DFT results

[rev-vdW-DF2] Bi3SbTe6 (space group Cm, #8), nanosheet, 1-layer-thick film: calculated E_g = 0.9 eV
[PET-MAD-S 1.6 (machine-learned potential)] WMoTe4 (space group P-6m2), neutral W vacancy, 24-atom cell, from the pure elements (remark: doubtful: it includes the strain energy of another functional's geometry): formation energy = 2.0 eV